{"compound": "Nb2Rh", "space_group": "P42/mnm", "method": "r2SCAN", "formation energy [eV per atom]": -0.36}
{"compound": "Y₁₀In₃Bi₃", "space_group": "P6̄2m", "method": "r2SCAN+rVV10", "formation energy [eV per atom]": -0.75}
{"compound": "Fe₃Ni₁₃", "space_group": "Im3̄m", "method": "r2SCAN", "formation energy [eV per atom]": -0.09}
{"compound": "ScTe₂", "space_group": "Immm", "method": "r2SCAN+U+rVV10", "formation energy [eV per atom]": -1.15}
{"compound": "Rh₃Si₅", "space_group": "P2₁/c", "method": "r2SCAN", "formation energy [eV per atom]": -0.62}
{"compound": "PrNiAs", "space_group": "P6₃/mmc", "method": "r2SCAN", "formation energy [eV per atom]": -1.13}
{"compound": "Cr2VTe4", "space_group": "C2/m", "method": "r2SCAN+rVV10", "formation energy [eV per atom]": -0.51}
{"compound": "Zr₆CoGa₂", "space_group": "P6̄2m", "method": "r2SCAN", "formation energy [eV per atom]": -0.41}
{"compound": "Cu₄CdZnSn₂S₈", "space_group": "P4̄2m", "method": "r2SCAN", "formation energy [eV per atom]": -0.55}
{"compound": "La₂Ni₄ZnSi₃", "space_group": "P4mm", "method": "r2SCAN", "formation energy [eV per atom]": -0.65}
{"compound": "Ni₂MnTe₃", "space_group": "P2₁/m", "method": "r2SCAN+rVV10", "formation energy [eV per atom]": -0.28}
{"compound": "Li₂CdSn", "space_group": "Fm3̄m", "method": "r2SCAN", "formation energy [eV per atom]": -0.33}